The (110) surface of YHfIr2 in P4/mmm (6.8 Å film) was studied in LDA (remark: doubtful: it includes the strain energy of another functional's geometry), where its surface energy equals 2.0 J/m².
WHg2TlF6 (001) in Immm (9.7 Å film) was studied in HISS (remark: doubtful: it includes the strain energy of another functional's geometry), where its surface energy equals 0.0 J/m².
The (100) surface of Pr2CuO4 in I4/mmm (5.9 Å film) was studied in PBEsol, where its surface energy equals 1.2 J/m².
WMo2CrN4 (11-20) in P-6m2 (7.0 Å film) was studied in PET-OMat-S (machine-learned potential), where its surface energy equals 2.2 J/m².
WNi3Zn2 (110) in P4/mmm (11.3 Å film) was studied in r²SCAN+rVV10, where its surface energy equals 2.6 J/m².
NaRaIrH6 (110) in F-43m (11.2 Å film) was studied in HSE06, where its surface energy equals 0.3 J/m².
Within BEEF-vdW, the (11-20) surface of CaIrGaAl in R3m (4.3 Å film) (remark: doubtful: it includes the strain energy of another functional's geometry) is found to have a surface energy of 1.1 J/m².
Within SevenNet-0 (machine-learned potential), Fe6SiGe2 (10-10) in P-62m (22.3 Å film) is found to have a surface energy of 1.5 J/m².
Within SG4, Ir3CuZn4 (100) in I4/mmm (6.3 Å film) (remark: doubtful: it includes the strain energy of another functional's geometry) is found to have a surface energy of 2.0 J/m².
BaInP (100) in Pnma (3.8 Å film) was studied in r²SCAN+SOC (remark: doubtful: it includes the strain energy of another functional's geometry), where its surface energy equals 0.6 J/m².
Within r²SCAN+SOC, the (100) surface of Pd3Au3Cu2 in Immm (7.8 Å film) (remark: doubtful: it includes the strain energy of another functional's geometry) is found to have a surface energy of 1.6 J/m².
The (110) surface of NbRu2RhAl2 in P4mm (8.6 Å film) was studied in r²SCAN, where its surface energy equals 2.2 J/m².
Within PET-OMat-S+D3(BJ) (machine-learned potential), the (100) surface of HgZnTe2 in Pna21 (11.5 Å film) is found to have a surface energy of 0.3 J/m².
PbCdSnS3 (11-20) in P3m1 (6.0 Å film) was studied in PBEsol+D3 (remark: doubtful: it includes the strain energy of another functional's geometry), where its surface energy equals 0.7 J/m².
Within SG4, CaRh2GaGe (100) in I4mm (8.3 Å film) (remark: doubtful: it includes the strain energy of another functional's geometry) is found to have a surface energy of 1.7 J/m².
Within HSE06, RuCu5 (100) in C2/m (15.4 Å film) (remark: doubtful: it includes the strain energy of another functional's geometry) is found to have a surface energy of 1.5 J/m².
MgCdSSe (010) in Pm (18.7 Å film) was studied in HSE06, where its surface energy equals 0.4 J/m².
Within PBEsol, Ta4MnSi (101) in P4/mcc (7.8 Å film) is found to have a surface energy of 2.8 J/m².
HgZnSSe (110) in P2221 (12.2 Å film) was studied in PBEsol, where its surface energy equals 0.3 J/m².
Within PBEsol+D3, CdZnSSe (110) in Pmn21 (14.0 Å film) (remark: doubtful: it includes the strain energy of another functional's geometry) is found to have a surface energy of 0.6 J/m².
Li2TiN2 (11-20) in P-3m1 (6.1 Å film) was studied in PET-OMat-S (machine-learned potential), where its surface energy equals 1.3 J/m².
Within MACE-MPA-0 (machine-learned potential), Ba2CuO3 (100) in Immm (3.8 Å film) is found to have a surface energy of 0.6 J/m².
Within LDA, ZrAg2In (110) in Fm-3m (7.1 Å film) (remark: doubtful: it includes the strain energy of another functional's geometry) is found to have a surface energy of 1.5 J/m².
Within PBEsol, Sc5SbTe4 (100) in I4/m (9.2 Å film) is found to have a surface energy of 0.7 J/m².
β-BaZrF6 (110) (12.6 Å film) was studied in r²SCAN+D3(BJ)-ATM, where its surface energy equals 0.5 J/m².
SrSnO3 (11-20) in R-3c (5.8 Å film) was studied in PBEsol, where its surface energy equals 1.0 J/m².
Mn2Pd3Au6 (001) in C2/m (9.8 Å film) was studied in LDA (remark: doubtful: it includes the strain energy of another functional's geometry), where its surface energy equals 1.9 J/m².
Within r²SCAN, the (101) surface of La6Sn3O2 in I4/mmm (14.3 Å film) is found to have a surface energy of 0.8 J/m².
Within LDA, YNi2Ga (11-20) in P63/mmc (10.2 Å film) (remark: doubtful: it includes the strain energy of another functional's geometry) is found to have a surface energy of 1.9 J/m².
K3NbO2S2 (110) in Fmm2 (13.7 Å film) was studied in HISS (remark: doubtful: it includes the strain energy of another functional's geometry), where its surface energy equals 0.3 J/m².
Within r²SCAN+rVV10, Ba2CdBi2 (100) in Cmc21 (5.0 Å film) is found to have a surface energy of 0.7 J/m².
Mg7Sn (100) in I4/mmm (4.5 Å film) was studied in r²SCAN, where its surface energy equals 0.8 J/m².